## AlCo₂Mn (Fm3̄m, cubic)
HSE06 results
computed band gap Eg: 0.00 eV

## Rb₄SSe (R3̄m, rhombohedral), (112̄0) facet, 11.0-Å-thick slab
PBEsol+D3(BJ) results
computed band gap Eg: 1.60 eV

## MgSr₂Sb₂ (Cmc2₁, orthorhombic)
HSE06 results
computed band gap Eg: 1.31 eV

## CoWTi₂ (Cmmm, orthorhombic)
LDA results
computed band gap Eg: 0.00 eV